Task: estimate the rev-vdW-DF2 result for SiHCl2 adsorbed on Si-terminated Mo3Si(110) precovered with 5.9 I per nm² (1.35 nm² cell) (remark: an adsorbed state may be short-lived).
Answer: minimum adsorbate–surface Si–Mo distance 2.56 angstrom, shortest bond from adsorbate Si to surface Si 2.91 angstrom, minimum adsorbate–surface Cl–Si distance 2.48 angstrom, longest intra-adsorbate Cl-Si bond length 2.24 angstrom and intra-adsorbate Si–H bond length 1.49 angstrom

Q: What does rev-vdW-DF2 give for SiBr₂N(CH₃)₂ on the Mo/Si-terminated (110) surface of tetragonal MoSi₂ (remark: some starts fell apart, so it may be short-lived)?
A: The minimum adsorbate–surface Si–Mo distance is 2.50 angstrom, the minimum adsorbate–surface Br–Mo distance is 2.75 angstrom, the intra-adsorbate C–H bond length is 1.16 angstrom, the longest intra-adsorbate C-N bond length is 1.46 angstrom, the intra-adsorbate N–Si bond length is 1.76 angstrom and the longest intra-adsorbate Si-Br bond length is 2.63 angstrom.